Calculated properties

formula	space group	case	functional	result
Rh$_6$FeCu$_5$O$_{13}$	#187	-	r2SCAN+U	shear modulus 49 GPa; Young's modulus 135 GPa
KMgAs	P4/nmm	-	r2SCAN+rVV10	volume 26.2 Å³/atom
GaCu$_3$O$_3$	#1	-	r2SCAN meta-GGA	density 6.68 g/cm³; energy above competing phases 41 meV/atom
GeSi$_2$Te$_5$	#14	-	r2SCAN+rVV10	density 4.65 g/cm³; energy above competing phases 27 meV/atom; cohesive energy 3.33 eV/atom
BiY$_2$Se	#194	-	r2SCAN meta-GGA	volume 27.8 Å³/atom
VScN$_2$	#227	-	PBEsol+DMFT at 600 K, paramagnetic	mass enhancement by DMFT 1.82; electronic heat capacity coefficient γ by DMFT, per formula unit 10.2 mJ/(mol K²); largest instantaneous local moment along one axis by DMFT 1.84 μB; paramagnet's largest lasting local moment along one axis by DMFT 0.68 μB; paramagnet's gap by DMFT 0.0 eV
Mn$_2$CrTi$_2$C$_2$	#139	-	GGA-PBEsol	bulk modulus 197 GPa
Ta3O	R-3c	(0001) surface	r2SCAN meta-GGA	work function 4.66 eV